Q: What does PBEsol give for rhombohedral BiAlO₃?
A: The cell volume per atom is 11.0 Å3/atom.